Calculated properties

InGa2 (Fd-3m) by r²SCAN+D3(BJ) → volume per atom 20 Å^3/atom
NiMoO3 (R-3), +1% biaxial strain in the (0001) plane by r²SCAN+rVV10 → magnetic moment per atom 0.2 μB/atom